Task: estimate the rev-vdW-DF2 result for the surface step Si3H8* + Br* ⟶ SiH3SiH2SiH2* + HBr* on Mo3Si(110) terminated by Si.
Answer: Si-H bond length in the transition state (breaking bond) 2.21 angstrom, H-Br bond length in the transition state (forming bond) 1.59 angstrom, rigid-slab imaginary frequency at the first-order saddle point, given as a positive number 83 cm^-1, q_Bader(ads) at the TS -0.63 e and zero-point energy contribution to the forward activation barrier -0.10 eV

Task: estimate the RPBE//rev-vdW-DF2 result for the dissociation of MoO((CH3)3CN)* into Mo((CH3)3CN)* and O* on the Mo(110) surface (remark: this method puts whole depositions too far uphill; a ligand is bound by another atom than usual; a bond is so stretched that an adsorbate may be little more than its pieces).
Answer: ΔE_rxn (species adsorbed separately) -0.22 eV